First-principles data

PBEsol predicts that ordered Hf0.8Zr0.2 (space group No. 87) (on the lattice of Sc4Zr) has an intrinsic resistivity at 300 K of 53.3 μΩ cm.
r2SCAN gives Y2AlSi2 (space group Immm) an intrinsic resistivity at 300 K of 25.8 μΩ cm.
PBEsol gives Pd6SbY (space group No. 123) an intrinsic resistivity at 300 K of 34.6 μΩ cm.
r2SCAN predicts that PdRuSc2 (space group No. 123) (on the lattice of Sc2RuNi) has an intrinsic resistivity at 300 K of 5.1 μΩ cm.
r2SCAN predicts that AgTiZr2 (space group No. 131) has an intrinsic resistivity at 300 K of 77.7 μΩ cm.
r2SCAN predicts that Pd4CuAl3 (space group P4/mmm) has an intrinsic resistivity at 300 K of 7.7 μΩ cm.
PBEsol predicts that CuIr2Sc3 (space group No. 65) has an intrinsic resistivity at 300 K of 12.8 μΩ cm.
r2SCAN gives Mo4Ta (space group No. 139) an intrinsic resistivity at 300 K of 5.0 μΩ cm.